Simulation summary

## HfZr3O8 (P-4m2)
DFT (PBEsol) results
computed largest energy gap near the Fermi level: 3.997 eV
computed E<sub>LUMO</sub> − E<sub>HOMO</sub>: 3.997 eV

## rhombohedral Zr<sub>3</sub>N<sub>2</sub>(0001) (R-3c, no. 167), 10.5 Å thick
DFT (PBE) results
electronic DOS in a window of about ±0.2 eV centered on the Fermi energy: 0.750 states/eV per atom

## Al5As4Sb (I-4m2), neutral As vacancy (site 2 of 2), 30-atom cell, from the pure elements
DFT (PBEsol) results
formation energy: 4.00 eV

## orthorhombic Pb<sub>2</sub>HfZrO<sub>6</sub> (Imm2, no. 44)
r2SCAN meta-GGA results
cell volume per atom: 14.4 Å³/atom